Ba2TbO3Cl [P4/nmm] | r2SCAN meta-GGA | formation enthalpy -3.25 eV/atom
RbAgMnTe2 [Cmme] | r2SCAN+rVV10 | formation enthalpy -0.69 eV/atom
CrF₆In₃ [No. 128] | r2SCAN+U | formation enthalpy -2.27 eV/atom
C₃N₆SrTh [No. 146] | r2SCAN meta-GGA | formation enthalpy -0.80 eV/atom
Co₅MgMnO₁₂ [No. 1] | r2SCAN+U+rVV10 | formation enthalpy -1.29 eV/atom
AlCuLiLu [No. 216] | r2SCAN meta-GGA | formation enthalpy -0.35 eV/atom
Cr₂Cs₂O₇ [No. 15] | r2SCAN meta-GGA | formation enthalpy -2.05 eV/atom; vs experimental value: Cr2Cs2O7 (phase not stated): formation enthalpy = -499.24 kcal/mol (298 K)
V12PtGa3 [Pmmm] | r2SCAN meta-GGA | formation enthalpy -0.32 eV/atom
Co₂Ga₄Y₃ [No. 12] | r2SCAN meta-GGA | formation enthalpy -0.56 eV/atom
PdSeSi [No. 29] | r2SCAN meta-GGA | formation enthalpy -0.47 eV/atom
ordered BaGe₀.₅Si₁.₅ [No. 69] | r2SCAN meta-GGA | formation enthalpy -0.42 eV/atom
Ba₄LaO₁₂Pu₃ [No. 229] | r2SCAN meta-GGA | formation enthalpy -3.26 eV/atom
LaTiY [No. 129] | r2SCAN meta-GGA | formation enthalpy 0.10 eV/atom
Ag₇Cu₂Pd₂ [No. 12] | r2SCAN meta-GGA | formation enthalpy 0.04 eV/atom
1T-cobalt diselenide | r2SCAN+rVV10 | formation enthalpy -0.31 eV/atom; vs experimental value: CoSe2 (phase not stated): formation enthalpy = -105.5 kJ/mol, or -0.36448 eV/atom (298 K)
N₁₁Pr₃Si₆ [No. 100] | r2SCAN meta-GGA | formation enthalpy -1.49 eV/atom
AlNi₁₅Si₄ [No. 123] | r2SCAN meta-GGA | formation enthalpy -0.43 eV/atom
Cl₂KO₄Sb₃ [No. 38] | r2SCAN meta-GGA | formation enthalpy -1.50 eV/atom
CuF₆MgPd [No. 102] | r2SCAN+U | formation enthalpy -2.35 eV/atom
BaGdLiS₃ [No. 63] | r2SCAN meta-GGA | formation enthalpy -2.23 eV/atom
Cu₃F₁₂HgRb₄ [No. 229] | r2SCAN+U | formation enthalpy -2.32 eV/atom
Ba₂MnPd₃Sb₄ [No. 115] | r2SCAN+rVV10 | formation enthalpy -0.84 eV/atom
Br₆CdRbSn [No. 163] | r2SCAN+rVV10 | formation enthalpy -1.09 eV/atom
BaLa₅Zn₄ [No. 123] | r2SCAN meta-GGA | formation enthalpy -0.23 eV/atom
Br₆NaU [No. 5] | r2SCAN+U | formation enthalpy -1.50 eV/atom
I₆K₂Th [No. 162] | r2SCAN+rVV10 | formation enthalpy -1.52 eV/atom
BCo₂Nb [No. 14] | r2SCAN meta-GGA | formation enthalpy -0.38 eV/atom
Sr2CoZnN [P4/mmm] | r2SCAN meta-GGA | formation enthalpy -0.37 eV/atom
AuLa₅Si₂ [No. 140] | r2SCAN meta-GGA | formation enthalpy -0.66 eV/atom
IrSi₃Y₄ [No. 25] | r2SCAN meta-GGA | formation enthalpy -0.90 eV/atom
MnTi4Se8 [R-3m] | r2SCAN meta-GGA | formation enthalpy -1.25 eV/atom
F₆LiScSr [No. 163] | r2SCAN meta-GGA | formation enthalpy -4.00 eV/atom